{"compound": "Cs2Ge2Br3I3", "space_group": "Pmmm", "method": "DFT-LDA", "cell volume per atom [Å3/atom]": 34.8}
{"compound": "O8 Ti1 V3", "space_group": "No. 10", "method": "DFT-LDA", "electronic density of states near the Fermi level (within about 0.4 eV) [states/eV per atom]": 0.495, "spin polarisation near the Fermi level [%]": 77.51, "largest single-site spin moment (m_max) [Bohr magnetons]": 1.305}